Computed values

Pca2_1 HfO2(001) ferroelectric capacitor with RhAl(110) top and bottom electrodes in short circuit, thickness 8 cation planes, CsCl-structured RhAl strained in plane to the ferroelectric, atomically sharp interfaces, monodomain, polarization with respect to the cubic fluorite phase; LDA on r²SCAN+rVV10 geometries (remark: not checked against measurements); Ez in the film (+z along the out-of-plane polarization) 1.9 MV/cm
wurtzite-phase AlN(0001) capacitor with RuO2-terminated SrRuO3(001) top and bottom electrodes shorted together, 8 cation planes thick, cubic perovskite SrRuO3 strained to fit the film, single domain; RPBE on r²SCAN+rVV10 geometries (remark: not checked against measurements; an electrode reconstructed; an interface reacted; sensitive to spin); Ez in the film (+z along the out-of-plane polarization) -4.6 MV/cm
a shorted capacitor of polar (Pca21) Hf0.5Zr0.5O2 (001) between W(110) electrodes, 8 cation planes thick, ordered alloy, bcc W strained to fit the film, abrupt single-domain model, polarization counted from cubic fluorite, with 1 O added for each outermost cation at its top interface, polarized away from the top interface; PBEsol on r²SCAN+rVV10 geometries (remark: not checked against measurements); Ez in the film (+z along the out-of-plane polarization) -1.0 MV/cm
Pca2_1 ZrO2(001) ferroelectric capacitor with WSi2(110) top and bottom electrodes in short circuit, 8 cation planes thick, tetragonal WSi2 strained to fit the film, abrupt single-domain model, polarization counted from cubic fluorite; TASK on r²SCAN+rVV10 geometries (remark: not checked against measurements; the electrode is strained by up to 7.2%); Ez in the film (+z along the out-of-plane polarization) 4.5 MV/cm
a shorted capacitor of polar (Pca21) ZrO2 (111) between N-ended VN(111) electrodes, 6 cation planes thick, rock-salt VN strained to fit the film, abrupt single-domain model, polarization counted from cubic fluorite; RPBE on r²SCAN+rVV10 geometries (remark: not checked against measurements; the electrode is strained by up to 6.5%; an electrode reconstructed); Ez in the film (+z along the out-of-plane polarization) 2.3 MV/cm
Pca2_1 Hf0.5Zr0.5O2(001) ferroelectric capacitor with RuAl(110) top and bottom electrodes in short circuit, idealized single-domain stack with sharp interfaces, ordered alloy film of 6 cation planes, its in-plane lattice imposed on RuAl (CsCl prototype), polarization taken as the change from cubic fluorite; RPBE on r²SCAN+rVV10 geometries (remark: not checked against measurements; the film is so thin that its interfaces distort its middle); Ez in the film (+z along the out-of-plane polarization) -0.6 MV/cm
a shorted capacitor of polar (Pca21) HfO2 (001) between Cu(111) electrodes, 8 cation planes thick, fcc Cu strained to fit the film, abrupt single-domain model, polarization counted from cubic fluorite; RPBE on r²SCAN+rVV10 geometries (remark: not checked against measurements; the electrode is strained by up to 5.3%); Ez in the film (+z along the out-of-plane polarization) 1.3 MV/cm
short-circuited TiN(111)/Hf0.5Zr0.5O2(001)/TiN(111) capacitor with a polar Pca2_1 film and Ti-terminated electrodes, 8 cation planes thick, ordered alloy, rock-salt TiN strained to fit the film, abrupt single-domain model, polarization counted from cubic fluorite, with 1 O removed for each outermost cation at its top interface, polarized toward the top interface; TASK on r²SCAN+rVV10 geometries (remark: not checked against measurements; a band edge is near the Fermi level in r2SCAN+rVV10, so carriers may spill into the film); Ez in the film (+z along the out-of-plane polarization) -6.0 MV/cm
a shorted capacitor of tetragonal (P4mm) PbTiO3 (001) between SrO-ended SrRuO3(001) electrodes, 17 cation planes thick, ending in TiO2, at -1% biaxial strain, cubic perovskite SrRuO3 strained to fit the film, abrupt single-domain model; TASK on r²SCAN+rVV10 geometries (remark: not checked against measurements; sensitive to spin; carriers spilled into the film in r2SCAN+rVV10, so barriers and fields reflect a pinned band edge, not the interface); Ez in the film (+z along the out-of-plane polarization) -6.2 MV/cm
Ru/o-Hf0.5Zr0.5O2/Ru stack in short circuit ((001)-oriented Pca2_1 film, (0001)-oriented metal), d = 8 cation planes, ordered cation sublattice, hcp Ru strained to be commensurate with the film, one domain, abrupt junctions, P referred to the cubic fluorite parent phase; LDA on r²SCAN+rVV10 geometries (remark: not checked against measurements; the electrode is strained by up to 5.9%); Ez in the film (+z along the out-of-plane polarization) 1.0 MV/cm
a shorted capacitor of wurtzite Ga0.67Sc0.33N (0001) between Mo-ended MoN(0001) electrodes, 8 cation planes thick, ordered alloy with zigzag chains of the rarer cation, NiAs-type MoN strained to fit the film, single domain; PBEsol on r²SCAN+rVV10 geometries (remark: not checked against measurements; an interface reacted); Ez in the film (+z along the out-of-plane polarization) 0.0 MV/cm
Mo(110)/w-Al0.67Sc0.33N(0001)/Mo(110) capacitor in short circuit, 8 cation planes thick, ordered alloy with zigzag chains of the rarer cation, bcc Mo strained to fit the film, abrupt single-domain model, with 1 N added for each outermost cation at its top interface, polarized away from the top interface; PBEsol on r²SCAN+rVV10 geometries (remark: not checked against measurements; an electrode reconstructed); Ez in the film (+z along the out-of-plane polarization) -4.3 MV/cm
Mo/o-Hf0.5Zr0.5O2/Mo stack in short circuit ((001)-oriented Pca2_1 film, (110)-oriented metal), 8 cation planes thick, ordered alloy, bcc Mo strained to fit the film, abrupt single-domain model, polarization counted from cubic fluorite, with Ta in place of all the outermost cations and 1/2 O added for each outermost cation at its top interface, polarized away from the top interface; r²SCAN+rVV10 (remark: not checked against measurements); Ez in the film (+z along the out-of-plane polarization) -3.1 MV/cm
HfN/Al0.67Sc0.33N/HfN stack in short circuit ((0001)-oriented wurtzite film, N-terminated (111) electrodes), ferroelectric: 8 cation layers, single domain, ordering: zigzag minority-cation chains, electrodes: rock-salt HfN strained to the ferroelectric, interfaces: abrupt; PBEsol in Quantum ESPRESSO on r²SCAN+rVV10 geometries (remark: not checked against measurements; an electrode reconstructed); Ez in the film (+z along the out-of-plane polarization) -4.2 MV/cm
TaC/Al0.75Sc0.25N/TaC stack in short circuit ((0001)-oriented wurtzite film, C-terminated (111) electrodes), ferroelectric: 8 cation layers, single domain, ordering: zigzag minority-cation chains, electrodes: rock-salt TaC strained to the ferroelectric, interfaces: abrupt; PBEsol on r²SCAN+rVV10 geometries (remark: not checked against measurements); Ez in the film (+z along the out-of-plane polarization) 3.9 MV/cm
a shorted capacitor of wurtzite Al0.67Sc0.33N (0001) between Pt(111) electrodes, 8 cation planes thick, ordered alloy with zigzag chains of the rarer cation, fcc Pt strained to fit the film, abrupt single-domain model, with Al in place of all the outermost cations at its top interface, polarized toward the top interface; PBEsol on r²SCAN+rVV10 geometries (remark: not checked against measurements); Ez in the film (+z along the out-of-plane polarization) 0.9 MV/cm